DFT-r2SCAN run on ordered PbS₀.₇₅Se₀.₂₅ (010) [P2₁/m], slab thickness = 10.5 Å finished: ionization potential (IP) = 4.7 eV
DFT-r2SCAN run on Pb₂HgO₂Cl₂ (010) [C2/m], slab thickness = 7.8 Å finished: ionization potential (IP) = 6.1 eV
r²SCAN+D3(BJ)-ATM run on Cd2ZnSe3 [Imm2], (010) surface, 18.9 Å film finished: ionization potential (IP) = 5.9 eV
DFT-r2SCAN run on Co2P2O7 [P21/c], (010) surface, 14.5 Å film (remark: not the ground state) finished: ionization potential (IP) = 6.2 eV
r²SCAN+rVV10 run on ordered BiOCl₀.₅Br₀.₅ [P4mm], isolated sheet, 2-layer slab (remark: doubtful) finished: ionization potential (IP) = 7.5 eV
DFT-HSE06 run on BaIrSbO₆ (112̄0) [P312], slab thickness = 8.0 Å (remark: doubtful: the run may have ended in a false, metastable or unconverged electronic or spin state) finished: ionization potential (IP) = 5.7 eV
DFT-r2SCAN run on PdCo₂Ta₄Se₁₂, neutral Co_Se defect (site 3 of 6) in a sheet, periodic cell with 38 atoms finished: ionization potential (IP) = 5.3 eV
DFT-PBEsol run on ordered PbS₀.₅Se₀.₅ (100) [Pmn2₁], slab thickness = 4.3 Å finished: ionization potential (IP) = 4.8 eV
DFT-PBEsol run on ordered PbSe₀.₅Te₀.₅ (001) [I4₁/amd], slab thickness = 9.4 Å finished: ionization potential (IP) = 4.4 eV
DFT-HSE06 run on Ca2SnS4 [Pbam], (100) surface, 7.0 Å film finished: ionization potential (IP) = 6.0 eV
DFT-r2SCAN run on ordered ZnS₀.₂Se₀.₄Te₀.₄ (010) [Cm], slab thickness = 6.1 Å finished: ionization potential (IP) = 5.7 eV
MS1 run on CaS₂O₆, Sc_Ca defect in a sheet, substituted fraction x = 1/4 finished: ionization potential (IP) = 3.0 eV
DFT-r2SCAN run on BaMgAsF [P4/nmm], (100) surface, 13.1 Å film finished: ionization potential (IP) = 3.8 eV
DFT-r2SCAN run on Al2Si2O7 [P21/c], (010) surface, 4.7 Å film finished: ionization potential (IP) = 7.7 eV
DFT-HSE06 run on RbLi2F3 [I4/mmm], (100) surface, 3.9 Å film finished: ionization potential (IP) = 8.3 eV
HISS run on alpha-quartz GeO₂ (101̄1) [P3₁21], slab thickness = 3.4 Å finished: ionization potential (IP) = 8.6 eV
HISS run on Sr₂CaBN₃ (110) [P4/mmm], slab thickness = 7.8 Å finished: ionization potential (IP) = 3.4 eV
HISS+SOC run on stannite Ag₂CdGeSe₄ (100), slab thickness = 14.7 Å finished: ionization potential (IP) = 6.7 eV
r²SCAN-L run on GaSF [Pnnm], isolated sheet, 4-layer slab finished: ionization potential (IP) = 8.5 eV
r²SCAN+D3(BJ) run on BaPdO₃ (010) [C2/m], slab thickness = 11.3 Å finished: ionization potential (IP) = 5.0 eV
SCAN+rVV10 run on RuTlF₆ (112̄0) [R3̄m], slab thickness = 15.5 Å finished: ionization potential (IP) = 8.5 eV
rSCAN run on ZrSnS₄ (110) [Imma], slab thickness = 5.1 Å finished: ionization potential (IP) = 6.3 eV
DFT-r2SCAN run on Cs2AuMnBr6 [I4/mmm], (100) surface, 7.7 Å film finished: ionization potential (IP) = 6.7 eV
r²SCAN+D3(BJ)-ATM run on ZrTaN₃ (100) [Pnma], slab thickness = 5.7 Å finished: ionization potential (IP) = 5.8 eV